Q: What does GGA-PBEsol give for the band of the Si-O stretch of OH bonded to Hf and Si (one mode per cell) at the reacting site before the step O-H* + O-HfBr3* → (O)2HfBr2* + HBr (earlier: HfBr4 binds at O-H and loses Br as HBr) on amorphous SiO2 with 4.1 OH per nm² (1.5 nm² cell) (remark: one small patch, and a learned potential made the glass)?
A: The mean length of the stretching bonds is 1.688 Å.

Q: What does r2SCAN+rVV10 give for the band of the antisymmetric Si-N stretch of N bonded to three Si (mixed with the skeletal bend at Si bonded to four N; the lower in wavenumber of 2 such; one mode per cell) at the reacting site after the step SiMe3(NMe2) → SiMe3* + NMe2* on clean (0001) surface of the β polymorph of Si₃N₄ (1.5 nm² per periodic cell) (remark: the product may have lower forms)?
A: The mean length of the stretching bonds is 1.771 Å, the Cartesian force constant between the bond's two atoms (along the bond) is 13.2 eV/Å² and the share of the named motion in the band is 44 %.

Task: estimate the GGA-PBEsol result for the band of the symmetric Ge-H stretch of GeH3 bonded to Si (2 modes per cell) at the reacting site after the step Ge2H6(g) → GeH3* + GeH3* (at an adatom and the nearest rest atom (bare Si and bare Si)) on clean Si(111)-2×2 with adatoms (1.5 nm² cell) (remark: the product may have lower forms).
Answer: mean length of the stretching bonds 1.538 Å